SevenNet-l3i5 (machine-learned potential) run on orthorhombic MgB₄ (space group Pnma, #62), Au on the B site (6-fold site), 1 in 32 finished: ΔE_sub = 3.1 eV